Calculated properties

Within r²SCAN+rVV10, OsPtSc$_2$ (Fm-3m, cubic) is found to have a shear modulus of 75 GPa and a Young's modulus of 198 GPa.

Within r2SCAN meta-GGA, Ag$_2$SnTe$_4$Tl$_2$ (Fmm2, orthorhombic) is found to have a shear modulus of 11 GPa and a Young's modulus of 29 GPa.

Within r2SCAN meta-GGA, Hg$_7$Na (Fm-3m, cubic) is found to have a shear modulus of 4 GPa and a Young's modulus of 11 GPa.

Zn2WO4 (C2/c) was studied in r2SCAN meta-GGA, where its shear modulus equals 45 GPa and its Young's modulus equals 116 GPa.

Within r²SCAN+rVV10, Bi$_3$Ca$_6$O (Cc, monoclinic) is found to have a shear modulus of 15 GPa and a Young's modulus of 39 GPa.

Er2NiS (Cmcm) was studied in r2SCAN meta-GGA, where its shear modulus equals 47 GPa and its Young's modulus equals 121 GPa.

Al$_3$CuNb$_2$ (P4$_3$32, cubic) was studied in r2SCAN meta-GGA, where its shear modulus equals 124 GPa and its Young's modulus equals 297 GPa.

Within r2SCAN meta-GGA, double perovskite Ba$_2$CaO$_6$Os is found to have a shear modulus of 62 GPa and a Young's modulus of 159 GPa.

Within r2SCAN meta-GGA, FO$_7$Ta$_3$ (Cmmm, orthorhombic) is found to have a shear modulus of 128 GPa and a Young's modulus of 330 GPa.

Within r2SCAN meta-GGA, B$_4$Mn$_3$Mo (Pm, monoclinic) is found to have a shear modulus of 183 GPa and a Young's modulus of 438 GPa.

Within r²SCAN+rVV10, Pr<sub>4</sub>GeSbTe<sub>2</sub> (P2/m, No. 10) is found to have a shear modulus of 37 GPa and a Young's modulus of 92 GPa.

Ca3Ag2Sn3 (Cmcm) was studied in r2SCAN meta-GGA, where its shear modulus equals 29 GPa and its Young's modulus equals 73 GPa.

Within r2SCAN meta-GGA, ScAlO3 perovskite (Pnma) is found to have a shear modulus of 132 GPa and a Young's modulus of 331 GPa. Experimentally, it has a shear modulus of 140 GPa (perovskite, isotropic aggregate).

Within r²SCAN+rVV10, O$_4$SnTi (I4$_1$md, tetragonal) is found to have a shear modulus of 102 GPa and a Young's modulus of 267 GPa.

Al$_3$SiSr (I4mm, tetragonal) was studied in r2SCAN meta-GGA, where its shear modulus equals 34 GPa and its Young's modulus equals 87 GPa.

Within r²SCAN+rVV10, Mg$_2$P$_3$SbSn$_2$ (C2, monoclinic) is found to have a shear modulus of 26 GPa and a Young's modulus of 67 GPa.

Within r²SCAN+rVV10, Hf$_2$S$_3$Te$_3$ (Pm, monoclinic) is found to have a shear modulus of 19 GPa and a Young's modulus of 48 GPa.

Within r2SCAN meta-GGA, SrMg2N2 (P-3m1) is found to have a shear modulus of 78 GPa and a Young's modulus of 186 GPa.

SiW$_2$ (Fddd, orthorhombic) was studied in r2SCAN meta-GGA, where its shear modulus equals 162 GPa and its Young's modulus equals 412 GPa.

Within r2SCAN meta-GGA, AlB2-type terbium diboride is found to have a shear modulus of 153 GPa and a Young's modulus of 352 GPa.

N$_4$TiZr$_3$ (R-3m, rhombohedral) was studied in DFT (PBEsol), where its shear modulus equals 167 GPa and its Young's modulus equals 415 GPa.

Bi$_4$S$_2$Se (R-3m, rhombohedral) was studied in r²SCAN+D4, where its shear modulus equals 16 GPa and its Young's modulus equals 42 GPa.

Within r2SCAN meta-GGA, Ti2S (Pnnm) is found to have a shear modulus of 92 GPa and a Young's modulus of 232 GPa.

PtSn$_4$ (Ccce, orthorhombic) was studied in r2SCAN meta-GGA, where its shear modulus equals 37 GPa and its Young's modulus equals 94 GPa.